Q: What does DFT (PBEsol) give for YMn2Al5 (I4/mmm)?
A: The density of states within about 0.4 eV of the Fermi energy is 0.506 states/eV per atom, the spin polarisation in the vicinity of the Fermi level is -23.27 % and the maximum local spin moment is 2.145 μ_B.

Q: What does TASK give for Sc4Ga3Si (Pmm2)?
A: The density of states within about 0.4 eV of the Fermi energy is 0.597 states/eV per atom.

Task: estimate the SCAN+rVV10 result for rhombohedral TiTaC2 (R-3m).
Answer: density of states within about 0.4 eV of the Fermi energy 0.259 states/eV per atom

Q: What does rev-vdW-DF2 give for Ru substituting for Pd in delafossite PdCoO2 (R-3m) (1 in 7)?
A: The density of states within about 0.4 eV of the Fermi energy is 0.447 states/eV per atom, the spin polarisation in the vicinity of the Fermi level is -11.51 % and the total spin magnetic moment of the cell is 0.901 μ_B.

Q: What does DFT (PBEsol) give for a neutral missing Ca atom (site 2 of 2) in tetragonal SrCa2YPd (P4/mmm) (cell size N_atoms = 30)?
A: The density of states within about 0.4 eV of the Fermi energy is 0.948 states/eV per atom.

Q: What does r2SCAN+SOC give for a neutral Cu-on-Ga antisite defect in monoclinic Mg4CuGa (C2/c) (cell size N_atoms = 24)?
A: The density of states within about 0.4 eV of the Fermi energy is 0.352 states/eV per atom.

Q: What does HISS give for Ta substituting for Y in YPt2Cu (I4/mmm) (1 in 8)?
A: The density of states within about 0.4 eV of the Fermi energy is 0.253 states/eV per atom.

Task: estimate the DFT (PBEsol) result for a Ni-for-Pd substitution in tetragonal Ti2PdIn (P4/mmm) (1-in-8 replacement).
Answer: density of states within about 0.4 eV of the Fermi energy 1.160 states/eV per atom